gaseous MoF5(NHMe)⁻, doublet, anion of: pentafluoro(methylamido)molybdenum / ωB97X-D3(BJ) / Hirshfeld charge on the Mo atom: 0.84 e / least positive Hirshfeld charge on one F atom: -0.39 e / most positive Hirshfeld charge on one F atom: -0.30 e / Hirshfeld charge on the methylamido ligand: -0.19 e / Hirshfeld spin population on the Mo atom: 0.83 / lowest Hirshfeld spin population on one F atom: 0.00
dissociative electron attachment to gas-phase RuCl2(CO)2 yielding Cl⁻ and RuCl(CO)2 / B2GP-PLYP-D3(BJ)//ωB97X-D3(BJ) (remark: not checked against measurements) / thermochemical threshold energy at 0 K: -0.70 eV
amorphous InGaO_x (In/Ga = 3/1), O atom (bonded to 3 In and 1 Ga; 3.50 Å from the defect) at an O vacancy holding one H (charge +1; as H on metal; the missing O was bonded to 1 In and 2 Ga; nearest metals Ga at 2.1 Å, In at 2.3 Å, Ga at 2.7 Å, Ga at 3.3 Å and In at 3.5 Å) / r2SCAN meta-GGA (remark: such values missed their lab check; a learned potential made the glass) / quadrupole coupling C_Q of ¹⁷O: -2.50 MHz / field-gradient asymmetry η: 0.80
neutral Na atom interacting with a neutral W atom in vacuum, lowest state identified, atoms colliding head-on, vs. initial relative kinetic energy / scalar-relativistic MP2 (remark: not checked against measurements) / distance of closest approach (at 300 eV): 0.739 Å / distance of closest approach (at 1000 eV): 0.526 Å / distance of closest approach (at 3000 eV): 0.3619 Å
clean W(110), C atom (in CH3; bonded to 3 H, and to 3 W of the surface; one of 2 alike) of reacted GaMe3 (split into CH3Ga (on W) and 2 × CH3 (on W)), coverage = 0.88/nm2 / r²SCAN ΔSCF on r²SCAN+rVV10 geometries (remark: its lab check passed, but had no case like this; other products may be lower) / core-level C 1s binding energy (from the Fermi level, calibrated to one measured line): 284.37 eV
neutral Mo atom interacting with a neutral Ag atom in vacuum, most stable electronic state found, E = 0 for the dissociated atoms / scalar-relativistic PBE0 (remark: not checked against measurements) / interaction energy (0.7 Å apart): 959.7 eV / interaction energy (0.8 Å apart): 560.0 eV / interaction energy (0.9 Å apart): 333.7 eV / interaction energy (1 Å apart): 205.3 eV / interaction energy (1.1 Å apart): 129.8 eV / interaction energy (1.2 Å apart): 83.79 eV
Cu in Fm-3m / RPBE on rescaled r²SCAN geometries (remark: not checked against measurements) / bulk ballistic conductance per area at 300 K (along [110]): 1.12 ×10¹⁵ S/m²
the reaction CCC* → C2* + C* on Si-terminated TiSi(210) (axes b < c < a) / rev-vdW-DF2 (remark: not checked against measurements; the surface itself rearranges) / reaction energy (each species adsorbed separately): 0.77 eV
NiSi2 in Fm-3m, slip by [100] on (001), between atomic planes 1.39 Å apart, under 2% compressive biaxial strain in the plane / RPBE on r²SCAN geometries (remark: not checked against measurements) / unstable stacking fault energy (also relaxed sideways): 1424 mJ/m²
aluminium antimonide in F-43m, no. 216, Ru substitutional on Al (RuAl) / HSE06 hybrid DFT / distance from the Ru atom to its nearest neighbour, Sb (charge -1): 2.57 Å / displacement of the Ru atom from the lattice site (charge -1): 0.02 Å / distance from the Ru atom to its nearest neighbour, Sb (charge -2): 2.60 Å / displacement of the Ru atom from the lattice site (charge -2): 0.03 Å
pristine (100) surface of TiN, reaction SiMe3(NMe2) → SiMe3* + NMe2* (SiMe3(NMe2) = (dimethylamino)trimethylsilane), lateral cell area 1.16 nm², under 10 Pa of gas / transition-state theory on optB88-vdW//r²SCAN+rVV10 (remark: r2SCAN+rVV10 missed its lab check on sticking probabilities; the product can fall back, so it assumes a further step that takes 1 s; with estimated vibrations) / log10 of the net rate per site in s⁻¹, ignoring competing reactions (150 °C): -10.8 / log10 of the net rate per site in s⁻¹, ignoring competing reactions (250 °C): -11.9 / log10 of the net rate per site in s⁻¹, ignoring competing reactions (350 °C): -12.6 / log10 of the net rate per site in s⁻¹, ignoring competing reactions (450 °C): -13.0
amorphous Ga-Zn oxide (Ga:Zn = 1:1), Ga atom (bonded to 4 O; 2.43 Å from the defect) at interstitial H (charge +1; as a hydroxyl; nearest metals Ga at 2.4 Å, Ga at 2.6 Å, Zn at 2.6 Å, Zn at 2.6 Å and Zn at 2.6 Å) / LAK on r²SCAN geometries (remark: such values missed their lab check; a learned potential made the glass; includes a lasting rearrangement of the glass) / quadrupole coupling C_Q of ⁷¹Ga: -14.5 MHz
P42/nmc tetragonal ZrO2, Y on 12.5% of cation sites, compensating O vacancies on 3.12% of O sites, film constrained in plane to the (001) net of the polar phase, biaxially strained by +2%, own lowest-energy orientation, alloy modeled by one Zr28Y4O62 SQS / r2SCAN meta-GGA (remark: not checked against measurements; the tetragonal cell is distorted, and is tetragonal only on average) / computed band gap (counting any defect levels): 4.2 eV
CHOH adsorbed on Al/Sc-terminated Al3Sc(111) / rev-vdW-DF2 (remark: this method missed its lab check) / formation energy (against CH4(g), H2O(g) and H2(g)): 1.16 eV
amorphous In-Ga oxide (In:Ga = 1:2), In atom (neighbours O at 2.12, 2.14, 2.18, 2.21, 2.26 and 2.57 Å; nearest metal Ga at 3.22 Å; 5.01 Å from the defect) at an O vacancy holding one H (charge 0; as H on metal; the missing O was bonded to 2 In and 1 Ga; nearest metals In at 1.8 Å, Ga at 1.9 Å, In at 2.4 Å, Ga at 3.2 Å and Ga at 3.3 Å) / LAK on r²SCAN geometries (remark: not checked against measurements; a learned potential made the glass; it may ionize in a larger cell; the isotropic part lacks core polarization; this form is never the stable one in HSE06) / isotropic ¹¹⁵In hyperfine coupling: 71.1 MHz / principal ¹¹⁵In hyperfine value (smallest in size): 70.6 MHz / principal ¹¹⁵In hyperfine value (middle in size): 70.6 MHz / principal ¹¹⁵In hyperfine value (largest in size): 72.1 MHz
gaseous RuI⁻, quintet, anion of: ruthenium monoiodide / ωB97M-V//ωB97X-D3(BJ) (remark: the triplet is spin-contaminated, so the true gap may differ much) / electronic energy of the triplet relative to the quintet: 0.15 eV
α-cristobalite SiO2(101) with 4.9 single Si-OH groups per nm², reaction O-SiHCl2* + H2O → O-SiHCl(OH)* + HCl (co-reactant's ligand exchange; following O-H* + SiHCl3 → O-SiHCl2* + HCl; the grafted Si is bonded to one O of the surface), 1.63 nm² supercell / r²SCAN+rVV10 (remark: this method missed its lab check on barriers; the saddle covers only part of the step) / activation barrier (from the adsorbed state): 0.48 eV / transition-state energy (relative to the separated reactants): -0.19 eV / reverse barrier (from the adsorbed products): 0.56 eV
wurtzite zinc monoxide, As substitutional on Zn (AsZn) / HSE06 hybrid DFT (remark: this charge state isn't settled) / distance from the As atom to its nearest neighbour, O (charge +3): 1.70 Å / displacement of the As atom from the lattice site (charge +3): 0.02 Å / distance from the As atom to its nearest neighbour, O (charge +1): 1.82 Å / displacement of the As atom from the lattice site (charge +1): 0.14 Å
non-crystalline InGaZnO4, In atom (neighbours O at 2.06, 2.12, 2.15, 2.20 and 2.31 Å; nearest metal In at 3.27 Å; 4.99 Å from the defect) at an O vacancy (charge +1; the missing O was bonded to 1 In and 3 Zn; nearest metals Zn at 1.9 Å, Zn at 2.0 Å, In at 2.2 Å, Zn at 2.4 Å and Ga at 3.4 Å) / LAK on r²SCAN geometries (remark: not checked against measurements; a learned potential made the glass; it may ionize in a larger cell; the isotropic part lacks core polarization; this form is never the stable one in HSE06) / isotropic ¹¹⁵In hyperfine coupling: 207 MHz / principal ¹¹⁵In hyperfine value (smallest in size): 204 MHz / principal ¹¹⁵In hyperfine value (middle in size): 205 MHz / principal ¹¹⁵In hyperfine value (largest in size): 211 MHz
RuCp2 adsorbed on Si(100)-(2×1), with one H on each dimer atom, adsorbed as the whole molecule, 0.85 per square nanometre / RPA@PBEsol//r²SCAN+rVV10 (remark: not checked against measurements) / adsorption energy (negative if bound): -0.43 eV
SiCl2CH3 adsorbed on δ-Ni2Si(100) (b < a < c setting) with Ni termination / rev-vdW-DF2 (remark: this method missed its lab check) / formation energy (against CH4(g), SiH4(g), HCl(g) and H2(g)): -3.12 eV
reaction between adsorbed H2O and one oxygen adatom forming 2 surface-bound OH species on the (111) face of platinum / harmonic transition-state theory on RPBE//rev-vdW-DF2 / log10 of the forward rate constant in s⁻¹ (200 °C, per site at unit coverages): 4.1 / log10 of the forward rate constant in s⁻¹ (300 °C, per site at unit coverages): 5.5 / log10 of the forward rate constant in s⁻¹ (400 °C, per site at unit coverages): 6.4
the gas-phase reaction Pd(dmap)2 + H2O → Pd(OH)(dmap) + Hdmap, dmap: 1-dimethylamino-2-propoxo / PBE0-D3(BJ) (remark: not checked against measurements) / reaction enthalpy at 298 K: 165.5 kJ/mol / reaction entropy at 298 K and 1 bar: 73 J/(mol K)
Mo_Si at the (211) twin boundary in C11b MoSi2, substituting on the most compressed Si site, one antisite atom per 0.85 nm² / r2SCAN meta-GGA (remark: not checked against measurements) / segregation energy from a substitutional site in bulk MoSi2 (negative if bound): -1.82 eV
gaseous RhBr, name: rhodium monobromide / PBE0-D3(BJ)//ωB97X-D3(BJ) (remark: the singlet is spin-contaminated, so the true gap is probably about twice this) / electronic energy of the singlet relative to the triplet: 0.32 eV
Al2Y in Fd-3m, interstitial N / DFT (PBEsol) (remark: not checked against measurements) / formation energy relative to that of N's most stable site (extreme Al-rich limit, where a native defect costs no energy): 0.00 eV / formation energy relative to that of N's most stable site (extreme Y-rich limit, where a native defect costs no energy): 0.00 eV / formation energy relative to that of N's most stable site (chemical potentials midway between their two extremes): 0.00 eV
zinc-blende GaSb in F-43m, interstitial As / HSE06 hybrid DFT (remark: an unsure finite-size correction; a lower state may be missing; spin-orbit coupling matters here, and is left out; a charge may not be stable; this method missed its lab check) / transition level above valence band (+1/0): 0.51 eV / transition level below conduction band (+1/0): 0.36 eV / transition level above valence band (0/-1): 0.55 eV / transition level below conduction band (0/-1): 0.33 eV
hafnium zirconate in P21, no. 4, H interstitial (H_{i}), chemically ordered alloy / HSE06 hybrid DFT / distance from the H atom to its nearest neighbour, O (charge +1): 0.97 Å / distance from the H atom to its nearest neighbour, Zr (charge -1): 1.94 Å
polar o-ZrO2 with 12.5% of the cations replaced by La and 3.12% of the O sites left vacant as compensation, (001) thin film under 0% epitaxial strain, equal biaxial, one Zr28La4O62 SQS supercell, single-domain, Cartesian 1 along the longest lattice vector of the polar cell, 3 along +P with fluorite as the zero of polarization / r²SCAN+rVV10 (remark: not checked against measurements; the polar phase is strongly distorted) / piezoelectric constant d33,f of a clamped film (along its normal): -1.03 pm/V
neutral Ba atom interacting with a neutral Re atom in vacuum, spin treatment: unrestricted, state: lowest found / scalar-relativistic MP2 (remark: unlike r2SCAN's) / net number of unpaired spins (2 Å apart): 1
dissociation of adsorbed SiH3F into adsorbed SiH3 and adsorbed F on the Ru/Si-terminated (110) surface of CsCl-type RuSi / RPBE//rev-vdW-DF2 (remark: it probably has a faster way to split) / activation barrier from the adsorbed reactant: 1.13 eV / energy of the transition state relative to the gas-phase reactant: 0.10 eV
amorphous multicomponent oxide with In, Ga and Zn cations in a mole ratio of 5:1:3, O atom (bonded to 2 In, 1 Ga and 1 Zn; to 3 In and 1 Zn without the defect; 3.33 Å from the defect) at interstitial H (charge -1; as a hydroxyl; nearest metals Zn at 2.4 Å, Ga at 2.5 Å, In at 2.6 Å, In at 2.7 Å and In at 2.8 Å) / r2SCAN meta-GGA (remark: not checked against measurements; a learned potential made the glass; metals trap two of the electrons, and in HSE06 such forms are almost never as stable as charge +1; without the cell's charged background, about 0.2 eV higher per unit of positive charge; with the core hole its sign may differ) / initial-state O 1s binding-energy shift (relative to its element's mean in the defect-free film): -0.64 eV / initial-state O 1s binding-energy shift (relative to the same atom without the defect): -0.73 eV